crystal; symmetry; case; functional; result
ordered Hf0.25Zr0.75O2; P-1; -; DFT (r2SCAN); "band edge's slope at 300 K (valence edge at a fixed lattice) 0.33 meV/K; band edge's zero point shift (valence edge at a fixed lattice) 268 meV; band edge's shift at 300 K (valence edge at a fixed lattice) 320 meV"
rhombohedral neodymium aluminum borate; -; -; DFT (r2SCAN); isochoric specific heat at 298 K 0.634 J/(g K)
copper diselenide (CuSe2); Pa-3; -; DFT (r2SCAN); resistivity at 300 K 55.0 μΩ cm
TmNiSb; F-43m; at 600 K; DFT (r2SCAN); "cubic forces at classical thermal displacements percent of harmonic 19; four phonon percent of heat carrying phonons scattering 12; tunnelling percent of conductivity 2"
TlV5S8; Cm; -; r2SCAN and HSE06; elastic constant (C46) 12.0 GPa
Ca2VO4; I-42d; -; r2SCAN+U and HSE06; highest polar longitudinal frequency 804 cm-1
Sc2P3N7; P-421m; evaluated at temperature T = 300 K; DFT (r2SCAN); "frequency below which heat is carried in 100 nm grains (50%) 123 cm-1; frequency below which heat is carried in 100 nm grains (90%) 408 cm-1"
P2S7; P21/c; mobile holes (h⁺); r2SCAN + spin-orbit coupling; "Seebeck coefficient at 600 K (doping 1e+18 per cm³) 682 μV/K; Seebeck coefficient at 600 K (doping 1e+19 per cm³) 484 μV/K; Seebeck coefficient at 600 K (doping 1e+20 per cm³) 286 μV/K; Seebeck coefficient at 600 K (doping 1e+21 per cm³) 103 μV/K"